Crystal  Method  Result  experiment
B2 CsI  hybrid DFT (HSE06)  isotropic shear modulus 5.86 GPa; isotropic Young's modulus 14.7 GPa; isotropic Poisson's ratio 0.258; elastic constant C11 21.9 GPa; elastic constant C12 4.2 GPa; elastic constant C13 4.2 GPa  shear modulus 7.37 GPa (CsCl type, 286 K, Hill average from single-crystal constants, ultrasonic pulse), Young's modulus 18 GPa (cubic, 293 K, polycrystal average from single-crystal data), Poisson's ratio 0.255 (CsCl type, 286 K, Hill average of single-crystal elastic constants, ultrasonic pulse), C11 24.46 GPa (CsCl type, single crystal, 298 K, adiabatic), C12 6.7 GPa (300 K)
rocksalt MgO  hybrid DFT (HSE06)  lattice constant a 4.202 Å  a = 4.21 Å (rock-salt, 298 K)